{"compound": "ordered WS₁.₅Se₀.₅", "space_group": "P2/m", "method": "GLLB-SC", "harmonic mean of the directional hole effective masses [m_0]": 0.711}
{"compound": "ordered CoGe₀.₅Si₀.₅ (1 0 0)", "space_group": "P2₁", "system": "9.0 Å thick film", "method": "SevenNet-0 (machine-learned potential)", "specific surface energy [J m⁻²]": 0.94}
{"compound": "NiAs-type CrSb (10-10)", "space_group": "P6₃/mmc", "system": "13.7 Å thick film", "method": "LDA", "WF [eV]": 4.97}
{"compound": "θ-Al₂Cu (1 0 1)", "system": "9.5 Å thick film", "method": "PBEsol", "WF [eV]": 4.41}
{"compound": "ZrGeO4", "space_group": "Cmmm", "system": "(010) surface, 16.7 Å film", "method": "PBE", "EA [eV]": 6.11}
{"compound": "W₂MoSi₆ (1 0 0)", "space_group": "C2/m", "system": "11.8 Å thick film", "method": "revPBE", "WF [eV]": 4.66}
{"compound": "Mg3CTe", "space_group": "Pm-3m", "system": "neutral H interstitial, 35-atom cell, from the pure elements", "method": "PBE", "remark": "doubtful: it includes the strain energy of another functional's geometry", "formation enthalpy [eV]": 0.79}
{"compound": "Ti₃Nb₂CN₄", "space_group": "Cm", "system": "Ta dopant on a Nb site (next to 2 C and 4 N), with 25% tantalum", "method": "r²SCAN+SOC", "D(E) averaged from about 0.4 eV below to about 0.4 eV above EF [states/eV per atom]": 0.385}
{"compound": "TaMoN₂", "space_group": "P-6m2", "method": "PBEsol", "a [angstrom]": 2.889, "lattice parameter c [angstrom]": 5.684}
{"compound": "Y₂ScIn₂N₅", "space_group": "Immm", "method": "PBE", "density [g/cm³]": 6.476, "average nearest-neighbor distance ⟨dNN⟩ [angstrom]": 2.333, "a [angstrom]": 3.374, "cell parameter along the b axis [angstrom]": 4.781, "lattice parameter c [angstrom]": 16.61, "average bond length from Sc to its 6 closest atoms [angstrom]": 2.323}
{"compound": "Sn₂GeSi₉", "space_group": "P31m", "system": "neutral native Ge interstitial, 36 atoms per supercell, pure elements as reference", "method": "AM05", "remark": "doubtful: it includes the strain energy of another functional's geometry", "formation enthalpy [eV]": 2.11}
{"compound": "rock-salt ScN", "space_group": "Fm-3m", "system": "(110) surface, 11.1 Å film", "method": "PBE", "remark": "doubtful: it includes the strain energy of another functional's geometry", "specific surface energy [J m⁻²]": 2.74}
{"compound": "TaMo2", "space_group": "Cmcm", "system": "(001) surface, 9.0 Å film", "method": "PBEsol", "remark": "doubtful", "D(E) averaged from about 0.2 eV below to about 0.2 eV above EF [states/eV per atom]": 0.767}
{"compound": "tetragonal ZrO₂ (1 0 0)", "system": "3.6 Å thick film", "method": "PBE", "specific surface energy [J m⁻²]": 0.76, "experiment": "ZrO2 (tetragonal, P42/nmc): mean surface energy 0.9 J/m² (nanostructure, surface enthalpy, nanocrystalline samples, area from XRD crystallite size, oxide melt solution calorimetry)"}
{"compound": "YNbO₄ (0 0 1)", "space_group": "P2/c", "system": "10.5 Å thick film", "method": "r²SCAN", "specific surface energy [J m⁻²]": 1.07}
{"compound": "CaAl₂Ga₂O₇", "space_group": "P-1", "method": "PBE", "V/N [Å³ per atom]": 13.4}